- Cs₂NaNF₆ (#225): HSE06 E_form -1.42 eV atom⁻¹
- CBrN (#129): r²SCAN+D3(BJ) mh* (harmonic average over directions) 2.110 m_0
- W₂S₃Se (#8), under biaxial strain of +2.4% in the (100) plane, other dimensions fixed: GFN1-xTB (tight binding) (remark: doubtful: it relaxed to a cell whose proportions differ from the given one's by over 8%) mh* (harmonic average over directions) 0.592 m_0, ΔE vs. the undeformed cell 14.03 meV/atom, avg. in-plane stress (+ = tension) 5.160 GPa
- SnSiO₄ (#149), biaxial ε∥ = +1.5%, (0001) plane: rigid-ion Morse (force field) ΔE vs. the undeformed cell 3.587 meV/atom, avg. in-plane stress (+ = tension) 1.840 GPa
- TlAlPo2 (I4/mcm): LDA E_form -0.25 eV atom⁻¹
- Pd₄Ag (#166), uniaxially strained by +2% along [11-20], zero transverse strain: PET-OMAD-S (machine-learned potential) ΔE vs. the undeformed cell 4.085 meV/atom, σ (uniaxial, tension positive) 4.181 GPa
- Mg₈Al (#139): r2SCAN E_form 0.02 eV atom⁻¹
- RhMgIn₃ (#221): PBEsol volume per atom 26.3 Å^3/atom
- CoAg6Al (P4/mmm), +2.25% biaxial strain in the (001) plane: WC net magnetic moment μ 0.00 Bohr magnetons per atom
- C23H11F5Te2S2 (P-1): HSE06+D3(BJ) B0 10 GPa
- C₁₂H₁₆NiO₂S₈ (#2), pressure: 2 GPa: HSE06+D3(BJ) (remark: without LO-TO splitting) highest-frequency Γ mode without LO–TO splitting 3170 cm⁻¹
- In₃B₃N₄P₂ (#38), pressure: 5 GPa: rev-vdW-DF2 (remark: doubtful) near-Fermi-level density of states (DOS, window half-width ≈ 0.4 eV) 0.215 states/eV per atom
- scandium thiophosphate (#2), biaxial ε∥ = -2.25%, (001) plane: PET-OMAD-S+D3(BJ) (machine-learned potential) ΔE vs. the undeformed cell 6.359 meV/atom, avg. in-plane stress (+ = tension) -2.373 GPa
- Cd3HgSSe3 (Pm): r2SCAN strong-absorption onset (α = 10 μm⁻¹) 2.315 eV, spectral reflectance at 589 nm 22.66 %, RI at 589 nm 2.763, 589 nm extinction coefficient 0.361, RI at 193 nm 2.405, 193 nm extinction coefficient 1.550
- Fe₅B₂ (#15): r2SCAN (remark: doubtful) volume per atom 9.7 Å^3/atom
- Ti₅Te₄ (#87), under biaxial strain of +1.6% in the (100) plane, other dimensions fixed: PET-OMat-S (machine-learned potential) ΔE vs. the undeformed cell 4.328 meV/atom, avg. in-plane stress (+ = tension) 1.939 GPa